Calculated properties

[BEEF-vdW] cubic Ca1 F6 K2 Zn1 (Fm-3m, no. 225) (remark: doubtful): harmonic mean of the directional hole effective masses = 2.043 m_e
[DFT (r2SCAN)] Ti2Cu3Ga (P4/mmm) (remark: doubtful): density of states within about 0.2 eV of the Fermi energy = 0.473 states/eV per atom
[OFR2] orthorhombic Ge1 Nb4 V1 (Amm2, no. 38): density of states within about 0.4 eV of the Fermi energy = 0.958 states/eV per atom
[DFT-PBEsol] rhombohedral C1 Ga1 Hf2 (R-3m, no. 166), +1.5% axial strain along [11-20] at fixed cross-section (remark: without LO-TO splitting): highest phonon wavenumber at q = 0 (without LO–TO splitting) = 604 cm^-1